Calculated properties

Within r2SCAN, CmTaO4 (C2/c) is found to have a sizes of spin moments (with spin-orbit coupling, Cm) of 6.26 μB.

Ru3Y3Ce (R3m) was studied in r2SCAN, where its permittivity at 633 nm (ε1) equals 4.4 and its permittivity at 633 nm (ε2) equals 24.

Within r2SCAN+U, NiTi3Sb2P6O24 (R3) is found to have a distance to the next valence band of its spin of 0.13 eV and a distance to the valence top of the other spin of 2.47 eV.

Pt4IrTi5 (P4/mmm) was studied in r2SCAN, where its mean Bader basin volume (Ti) equals 9.6 Å³, its mean Bader basin volume (Ir) equals 20.3 Å³ and its mean Bader basin volume (Pt) equals 21.1 Å³.

Within r2SCAN, InCuNa2F7 (Pnma) is found to have a volume of 13 Å³ per atom.

La2Ge9 (Pmmn) was studied in r2SCAN, where its resistivity times mean free path along worst axis equals 102 ×10⁻¹⁶ Ω m².

Zn2Au6Ag (C2/m) was studied in r2SCAN, where its permittivity at 633 nm (ε1) equals -16 and its permittivity at 633 nm (ε2) equals 4.6.

Ti2ZnBaO6 (C2/c) was studied in r2SCAN shifted to the HSE06 gap, where its refractive index at 589 nm (at 26° from c) equals 1.89, its refractive index at 589 nm (along b) equals 1.98 and its refractive index at 589 nm (at 51° from a) equals 1.98.